With vdW-DF3-opt2, we obtain for GaAl3SbPAs2 (Amm2) (remark: doubtful) an effective mass of electrons of 0.16 m₀.
Calculations on monoclinic SrLaAgZn (Pm) with HSE06 yield an electronic density of states near the Fermi level (within about 0.4 eV) of 0.733 states/eV per atom and a mixing energy relative to Sr2AgZn and La2AgZn in the Amm2 structure of 18.29 meV/atom.
Calculations on vanadium-site Ir (Ir_{V}) in a sheet of PdV2Te6 (on 1 of 6 sublattice sites) with LDA (remark: doubtful: it includes the strain energy of another functional's geometry) yield an energy of substitution of 0.45 eV.
With r2SCAN, we obtain for tetragonal SrNiSiN (P4/nmm) a ΔHf of -0.91 eV/atom.
Calculations on a (100)-oriented trirutile Cr2WO6 surface (6.8 Å thick film) with HSE06 (remark: not the ground state) yield a nearest-neighbor distance averaged over all atoms of 1.864 Å, a film thickness measured between the outermost atomic centers of 6.516 Å and a smallest interatomic separation of 1.795 Å.
With HSE06+D3(BJ), we obtain for Te-site Cl (ClTe) in tetradymite-type Sb2SeTe2 (R-3m) (on 1 of 14 sublattice sites) (remark: doubtful: it includes the strain energy of another functional's geometry) an energy of substitution of -0.09 eV.
With r2SCAN, we obtain for a (010)-oriented triclinic potassium tribromide surface (P-1) (12.3 Å thick film) an electron affinity of 4.74 eV.
With HSE06, we obtain for Se-site P (PSe) in tetragonal MgCdSe2 (P-4m2) (on 1 of 16 sublattice sites) an energy of substitution of 2.91 eV.
With PBEsol, we obtain for the (001) surface of Sr2SnS3 (C2/c) (4.0 Å film) an electron affinity of 2.90 eV.
With r2SCAN, we obtain for a (110)-oriented tetragonal Hf2MnIn surface (P4/mmm) (4.4 Å thick film) an electronic density of states near the Fermi level (within about 0.2 eV) of 0.714 states/eV per atom.
With r2SCAN, we obtain for a neutral vacant S site (VS) (site 3 of 4) in rhombohedral MgCd5S6 (R3) (24-atom cell, μi = μi(pure element)) a defect formation energy of 3.10 eV.
With r2SCAN, we obtain for V substituting for Ti (site 3 of 3) in Mg2HfTi3O10 (Cm) (11.1% V) a calculated HOMO-LUMO energy gap ΔEHL of 1.281 eV.
Calculations on a neutral H interstitial (H_{i}) in monoclinic Ba2Mn2As2O (C2/m) (28 atoms/cell) with HSE06 yield a calculated largest spacing between adjacent energy levels near the Fermi level of 0.949 eV, a calculated HOMO-LUMO energy gap ΔEHL of 0.949 eV, a total magnetization of the cell of 1 μB and a largest on-site spin moment of 4.003 μB.
Calculations on monoclinic Al4Se3STe2 (Cm) with HSE06 yield a hole effective mass (harmonic mean over directions) of 1.558 m₀ and a mixing energy relative to Al2Se2Te and Al2S2Te in the I41md structure of 1.001 meV/atom.
Calculations on neutral Ti on the Hf site (TiHf) in tetragonal HfTi4N4 (I4/m) (36 atoms/cell) with r²SCAN+SOC yield an electronic density of states near the Fermi level (within about 0.4 eV) of 0.463 states/eV per atom.
With rVV10, we obtain for As substituting for S (2-fold site) in stibnite Sb2S3 (Pnma) (1 in 24) an energy of substitution of 1.62 eV.
With BEEF-vdW, we obtain for neutral Mn on the Ge site (MnGe) in tetragonal MnPt7Ge2Bi2 (I4/mmm) (24 atoms/cell) an electronic density of states near the Fermi level (within about 0.4 eV) of 0.566 states/eV per atom, an electron spin polarization in an energy window around EF of 10.44 %, a total magnetization of the cell of 12.45 μB and a largest on-site spin moment of 4.019 μB.
With PBEsol, we obtain for a neutral P-on-As antisite (next to 3 Ga and 1 In) in InGa2PAs2 (Cm) (36-atom cell, from the pure elements) a defect formation energy of -0.10 eV.
With PBEsol, we obtain for a (110)-oriented tetragonal TiMo2 surface (I4/mmm) (11.0 Å thick film) an electronic density of states near the Fermi level (within about 0.2 eV) of 0.944 states/eV per atom.
Calculations on GdMn2Si2 (I4/mmm) with PBEsol yield a magnetic moment of 2.07 μ_B/atom. As measured, GdMn2Si2 (I4/mmm) has a saturation moment per atom of 0.874 μB (ThCr2Si2 type, powder, 4.2 K, at 20 kOe, Faraday method).
With MACE-MPA-0 (machine-learned potential), we obtain for orthorhombic Cu2Au2In5Sn3 (Fmm2) a shear modulus (VRH average) of 16.52 GPa, a modulus of elasticity (Hill average) of 45.32 GPa, a highest phonon frequency at q = 0 for the cell used in the calculation of 139.8 cm-1, a mixing energy relative to Au4In5Sn3 and Cu4In5Sn3 in the I-42m structure of 5.090 meV/atom, a Poisson's ratio νH in the Hill approximation of 0.372 and a longitudinal sound speed in the polycrystalline material of 3.103 km s⁻¹.
With rev-vdW-DF2, we obtain for a neutral vacant Se site (VSe) (next to 2 Pd and 1 Sn) in a sheet of PdSnSe4 (36-atom cell, μi = μi(pure element)) (remark: doubtful: it includes the strain energy of another functional's geometry) a defect formation energy of 1.16 eV.
With HSE06+D3(BJ), we obtain for monoclinic Hf3ZrS4Te4 (Pm) a calculated bandgap energy of 0.00 eV.
With r2SCAN, we obtain for Ga-site vanadium in MAX-phase Ti2GaC (on 1 of 8 sublattice sites) an energy of substitution of 2.01 eV.
With r²SCAN+SOC, we obtain for the (100) surface of Sc2RuZn4 (P4/nmm) (16.7 Å film) (remark: doubtful: it includes the strain energy of another functional's geometry) a specific surface energy of 1.59 J m⁻².
With optB88-vdW, we obtain for Ge-site Sb (SbGe) (site 3 of 4) in tetragonal Ge7Si3 (I-4m2) (on 1 of 21 sublattice sites) (remark: doubtful: it includes the strain energy of another functional's geometry) an energy of substitution of 1.09 eV.
With MS0, we obtain for a neutral Si-on-C antisite (site 2 of 8) in TaSi7C8 (Cm) (32-atom cell, from the pure elements) (remark: doubtful: it includes the strain energy of another functional's geometry) a defect formation energy of 4.01 eV.
With PBEsol, we obtain for a (110)-oriented tetragonal Ni5CuAl4 surface (P4/mmm) (4.1 Å thick film) a workfunction of 4.79 eV.
Calculations on a 2D slab of monoclinic HfTiS4 (C2/m) (2 layers thick) with HISS yield an ionisation energy of 7.03 eV.
Calculations on a (010)-oriented orthorhombic HfSiC2 surface (Pmc21) (12.4 Å thick film) with HSE06 yield a calculated smallest direct gap of 1.046 eV.
Calculations on Rh6Zn5B (Immm) with PBEsol yield an electronic density of states near the Fermi level (within about 0.4 eV) of 0.710 states/eV per atom.
Calculations on neutral Ga on the Cu site (GaCu) in tetragonal Pd6CuGa (P4/mmm) (32-atom cell, μi = μi(pure element)) with PBEsol yield a defect formation energy of -1.56 eV.